First-principles data

Calculations on orthorhombic CuSe3SrY (space group Cmcm) with DD-RSH-CAM yield a theoretical width of the largest electronic gap close to E_F of 2.356 eV and a theoretical energy of the lowest unoccupied state relative to the highest occupied state of 2.356 eV.
With HISS, we obtain for a neutral Cr_In center in a sheet of CrInS3 (supercell of 20 atoms) a theoretical width of the largest electronic gap close to E_F of 2.400 eV, a theoretical energy of the lowest unoccupied state relative to the highest occupied state of 2.400 eV, a total spin moment per cell of 15 μB and a maximum site-projected spin moment of 3.059 μB.
With GW (G₀W₀@r2SCAN), we obtain for triclinic N8NbO4Si7 (space group P1) (far configuration) a theoretical width of the largest electronic gap close to E_F of 2.607 eV and a theoretical energy of the lowest unoccupied state relative to the highest occupied state of 2.224 eV.
With HSE06+D3(BJ), we obtain for rhombohedral molybdenum dioxide (MoO2) (space group R3m) a theoretical width of the largest electronic gap close to E_F of 1.131 eV and a theoretical energy of the lowest unoccupied state relative to the highest occupied state of 1.131 eV.